Calculated properties

Compound & Symmetry & Case & Method & Result \\
\hline
ScInTe2 & R3m & - & PBEsol & near-Fermi-level density of states (DOS, window half-width ≈ 0.4 eV) 0.251 states/eV per atom \\
Ba4Nb3O10 & I4/mmm & neutral O vacancy (site 2 of 4), 34-atom cell & r2SCAN & near-Fermi-level density of states (DOS, window half-width ≈ 0.4 eV) 0.326 states/eV per atom \\
ScGeTe3 & - & I substituting for Te (next to 3 Ge and 3 Sc) in a sheet, 1 in 12 & N12 & near-Fermi-level density of states (DOS, window half-width ≈ 0.4 eV) 0.434 states/eV per atom \\
Ta5Si3 & No. 69 & Sn substituting for Si (site 1 of 3), 1 in 12 & PBEsol & near-Fermi-level density of states (DOS, window half-width ≈ 0.4 eV) 0.367 states/eV per atom \\
LuCu2O4 & No. 88 & neutral missing O atom, 28-atom cell & r2SCAN+rVV10 & near-Fermi-level density of states (DOS, window half-width ≈ 0.4 eV) 0.229 states/eV per atom; spin polarisation near the Fermi level 63.31 %; net spin magnetisation per cell 4 μ_B; maximum spin magnetic moment on a single atom 0.511 μ_B \\
Sr4PdZn3 & No. 25 & Al substituting for Zn (site 3 of 3), 1 in 12 & HSE12s & near-Fermi-level density of states (DOS, window half-width ≈ 0.4 eV) 0.606 states/eV per atom \\
Pt7Cu & No. 225 & Cd substituting for Cu, 1 in 4 & optB88-vdW & near-Fermi-level density of states (DOS, window half-width ≈ 0.4 eV) 1.126 states/eV per atom \\
Fe5RhPt2 & No. 139 & Mn substituting for Rh, 1 in 4 & PBEsol & near-Fermi-level density of states (DOS, window half-width ≈ 0.4 eV) 1.205 states/eV per atom; spin polarisation near the Fermi level -17.74 %; net spin magnetisation per cell 59.31 μ_B; maximum spin magnetic moment on a single atom 2.935 μ_B \\